According to DD-r²SCANH with spin-orbit coupling, Li3Cd2NbO6 [Fddd] has an excess of the smallest direct bandgap over the fundamental bandgap at the DD-r2SCANH level of 0.00 eV. According to r²SCAN+rVV10, ordered GeSe0.5S0.5 [P21/m] has an incompressibility of 30 GPa. At the r²SCAN+rVV10 level, CsSc2Zr5N8 [P-6m2] shows an enthalpy of formation of -1.89 eV atom⁻¹. According to r²SCAN, Li4Sc3Zr7Ir8Cu3Sn6Sb4 [P2] has an average volume per atom of 18.6 A^3/atom. At the r²SCAN level, BaAuAs [P63/mmc] shows a net magnetization of 0.00 μB/atom. According to vdW-DF3-opt2, Tl4GeS3 [P21/m] has an enthalpy of formation of -0.30 eV atom⁻¹. According to r²SCAN, La3NiInS7 [P63] has an enthalpy of formation of -1.82 eV atom⁻¹. According to r²SCAN, Sr3Nb6Cl2F18 [P-3m1] has a net magnetization of 0.00 μB/atom. At the GGA-PBEsol level, Ta2W4Mo3 [P4/nmm] shows an incompressibility of 286 GPa. At the r²SCAN level, the Ba2Pd3Ag14 (11-23) surface [R-3m] shows a surface energy per unit area of 0.93 J m⁻². At the r²SCAN level, InAl4N5 [Cmc21] shows a D_calc of 4.32 g/cm^3, a ΔE vs. competing phases of 24 meV per atom and an E_coh per atom of 5.38 eV atom⁻¹. According to r²SCAN+rVV10, without spin-orbit coupling, over all directions, AsS3 [P4132] has an effective mass of electrons of 2.12 m_e. At the r²SCAN level, the (10-10) surface of HfTaCN [P63mc] shows an E_vac − EF of 3.53 eV. At the r²SCAN level, LuScC [R3] shows a D_calc of 6.74 g/cm^3, a ΔE vs. competing phases of 56 meV per atom, an E_coh per atom of 5.80 eV atom⁻¹ and an electronic DOS g(EF) of 0.40 per eV per atom. At the r²SCAN level, GeAs [C2/m] shows a modulus of rigidity (G) of 12 GPa and a Young modulus of 31 GPa. At the HSE level, Sr4Sb2Te [I-42d] shows a calculated lowest direct bandgap of 2.00 eV and a calculated E_gap with SO coupling of 1.77 eV.